First-principles data

| Crystal | Theory | Remark | Result |
|---|---|---|---|
| TaB$_{2}$(10$\bar{1}$1)/TiTc(110) | r2SCAN+rVV10 | - | work of separation 4.94 J m⁻²; shortest distance across the interface 2.29 angstrom; contact potential V$_{c}$ -0.0791 eV |
| CsPbCl$_{3}$(100)/SrTiO$_{3}$(100) | r2SCAN+rVV10 | - | work of separation 1.06 J m⁻²; shortest distance across the interface 2.60 angstrom; dipole potential step across the interface 0.215 eV |
| Ir$_{2}$P(111)/hexagonal Co(0001) | r2SCAN+rVV10 | - | work of separation 3.69 J m⁻²; shortest distance across the interface 2.36 angstrom; contact potential V$_{c}$ -0.106 eV |
| Na(110)/Nb(110), coincidence cell 3 | r2SCAN+rVV10 | - | work of separation 1.28 J m⁻²; shortest distance across the interface 3.04 angstrom; contact potential V$_{c}$ -1.77 eV |
| cubic GaN(110)/ZnTe(110) | r2SCAN+rVV10 | - | work of separation 0.982 J m⁻²; shortest distance across the interface 2.02 angstrom; dipole potential step across the interface 0.00980 eV |
| rock-salt NbN(100)/Sr$_{2}$NI(10$\bar{1}$4) | r2SCAN+rVV10 | this method failed a lab check: work of separation | work of separation 1.14 J m⁻² |
| Ba$_{2}$Bi$_{2}$O$_{5}$(100)/GeSe(100) | r2SCAN+rVV10 | - | work of separation 0.584 J m⁻²; shortest distance across the interface 1.84 angstrom; dipole potential step across the interface -1.70 eV |
| Na$_{2}$S(111)/Si(110), coincidence cell 4 | r2SCAN+rVV10 | - | work of separation 0.288 J m⁻²; shortest distance across the interface 2.95 angstrom; dipole potential step across the interface -1.30 eV |
| MnBi(10$\bar{1}$0)/MnSb(10$\bar{1}$0) | r2SCAN+rVV10 | - | work of separation 1.81 J m⁻²; shortest distance across the interface 2.82 angstrom; contact potential V$_{c}$ -0.230 eV |
| Ir(100)/CaS(100) | r2SCAN+rVV10 | this method failed a lab check: work of separation | work of separation 1.58 J m⁻² |
| Ba$_{2}$ZrO$_{4}$(001)/cubic HfO$_{2}$(111) | r2SCAN+rVV10 | - | work of separation 0.929 J m⁻²; shortest distance across the interface 1.98 angstrom; dipole potential step across the interface -2.68 eV |
| Sb(0001)/Ag(111) | r2SCAN+rVV10 | - | work of separation 1.03 J m⁻²; shortest distance across the interface 2.70 angstrom; contact potential V$_{c}$ -0.251 eV |
| MgTe(10$\bar{1}$0)/Si$_{2}$CN$_{4}$(100) | r2SCAN+rVV10 | - | work of separation 0.621 J m⁻²; shortest distance across the interface 2.10 angstrom; dipole potential step across the interface 1.40 eV |
| GeSb$_{2}$Te$_{4}$(0001)/PbF$_{2}$(111) | r2SCAN+rVV10 | - | work of separation 0.348 J m⁻²; shortest distance across the interface 3.54 angstrom; dipole potential step across the interface -0.0123 eV |
| Pnma SrRuO3(010) on Pm-3m CuAu3(100) | r2SCAN+rVV10 | - | work of separation 2.00 J m⁻²; shortest distance across the interface 1.93 angstrom; contact potential V$_{c}$ -0.0399 eV |
| Ca$_{2}$SnO$_{4}$(101)/GdVO$_{4}$(110) | r2SCAN+rVV10 | - | work of separation 1.21 J m⁻²; shortest distance across the interface 2.23 angstrom; dipole potential step across the interface -1.88 eV |